## bare Pd(111), N atom (bonded to 2 C and Hf, and to Pd of the surface; one of 2 alike) of intact adsorbed Hf(NMe2)4, coverage 0.95 per nm²
r2SCAN+rVV10 results
shortest N–C bond length: 1.46 angstrom
longest N–C bond: 1.47 angstrom
r(N-Hf): 2.32 angstrom
adsorbate–substrate bond distance d(N–Pd): 2.09 angstrom
height above the topmost non-hydrogen atom of the adsorbate-free surface: 2.3 angstrom

## GaN(10-10), with one OH on each top Ga and one H on each top N, N atom (in C8H25HfN4; bonded to 2 C and Hf; one of 3 alike) of reacted Hf(NMe2)4 (split into C6H18HfN3 (on O) and C2H7N (with H from the slab, with no bond to the surface)), coverage 1.01 per nm²
r2SCAN+rVV10 results
remark: other products may be lower
shortest N–C bond length: 1.45 angstrom
longest N–C bond: 1.46 angstrom
r(N-Hf): 2.13 angstrom
height above the topmost non-hydrogen atom of the adsorbate-free surface: 1.5 angstrom